Computed values

At the r²SCAN+rVV10 with HSE06 band edges level, a Sb monovacancy (VSb) in ordered In0.25Al0.75Sb (No. 215) (remark: further charges may be stable) shows a ZPL position for electron capture by a center of charge +1 of 0.93 eV, a reorganisation energy λ for electron capture by a centre of charge +1 of 0.39 eV, an avg. phonon energy (e⁻ capture at q = +1) of 12 meV, a lower bound on the Huang–Rhys factor S for electron capture in charge state +1 of 32.1, a classical electron capture barrier for charge state +1 of 0.19 eV and a PL band maximum ħω_max for radiative capture of a CBM electron in charge state +1 of 0.54 eV.
At the r²SCAN with HSE06 band edges level, antisite Ga on the Cd sublattice (GaCd) in CdGa4As4Se (No. 160) (in the growth limit that most favours this defect) shows a formation energy E_f of the defect with charge +1 for a Fermi level at the top of the valence band of -0.61 eV, a formation energy E_f of the defect with charge 0 for a Fermi level at the top of the valence band of 0.49 eV and a formation energy E_f of the defect with charge -1 for a Fermi level at the top of the valence band of 2.37 eV.
According to r²SCAN with HSE06 band edges, interstitial H in ZnGa3ON3 (P1) (in the growth that favours it most) has a formation energy E_f of the defect with charge +1 for a Fermi level at the top of the valence band of -0.35 eV, a formation energy E_f of the defect with charge 0 for a Fermi level at the top of the valence band of 2.24 eV and a formation energy E_f of the defect with charge -1 for a Fermi level at the top of the valence band of 5.07 eV.
According to r²SCAN with HSE06 band edges, C on O's site in Ag6Mo10O33 (P-1) (site 2i at 0.19 0.18 0.52, in equilibrium with the phases into which the crystal would decompose) has a defect formation energy with EF halfway between the VBM and CBM of 7.10 eV.
According to r²SCAN with HSE06 band edges, a substitutional Al impurity at the Ge site (AlGe) in wurtzite-stannite Cu2CdGeS4 (No. 31) (in the growth limit that most favours this defect) has a formation energy E_f of the defect with charge 0 for a Fermi level at the top of the valence band of 1.02 eV and a formation energy E_f of the defect with charge -1 for a Fermi level at the top of the valence band of 1.11 eV.
According to DD-RSH-CAM, a native Be interstitial (Be_i) in wurtzite BeO (remark: further charges may be stable) has a (2+/1+) defect level above the top of the valence band of 7.88 eV, a (2+/1+) defect level below the bottom of the conduction band of 3.83 eV, a (1+/0) defect level above the top of the valence band of 7.95 eV and a (1+/0) defect level below the bottom of the conduction band of 3.76 eV.
According to r²SCAN with HSE06 band edges, P at an interstitial site (P_i) in hexagonal La2O3 (in the growth limit that most favours this defect) has a defect formation energy with EF halfway between the VBM and CBM of 2.53 eV.
At the HSE level, the (100) surface of WO3 (Pbcm) (ending in half a plane of O over W, from the bulk band edges) shows an electron affinity χ of 6.2 eV. In experiments on WO3 (P21/c), the electron affinity is 6.4 eV.